Calculated properties

| Crystal | Symmetry | Method | c13 [GPa] | c33 [GPa] | c44 [GPa] | Poisson's ratio (Voigt–Reuss–Hill average) | Longitudinal wave speed c_L in a polycrystal [km/s] | Transverse wave speed c_T in a polycrystalline solid [km/s] |
|---|---|---|---|---|---|---|---|---|
| La₂AlTe | #166 | r2SCAN meta-GGA | 41.47 | 82.73 | 42.46 | 0.299 | 3.855 | 2.063 |